{"formula": "gas-phase reaction GeH2Et2 → GeHEt2 + H", "xc": "PBE0-D3(BJ)", "initial-state Ge-H bond length for the ligand that is lost [Å]": 1.537, "Σ(Wiberg-Mayer bond orders) to the leaving ligand": 0.95, "relaxed force constant of the cleaved bond, before cleavage [N/m]": 258, "q_Bader(LG), reactant (LG = leaving group) [e]": -0.37, "ΔE_elec for dissociation into unrelaxed fragments [kJ/mol]": 360}
{"formula": "Mo at the Σ13 (31-40)[0001] symmetric tilt grain boundary in hcp Ru", "case": "solute on the Ru site 0.9 Å away from the interface plane, boundary area of 0.83 nm² per solute atom", "xc": "r2SCAN meta-GGA", "remark": "this method missed its lab check", "E_seg relative to a substitutional site in bulk Ru (negative if bound) [eV]": -0.16}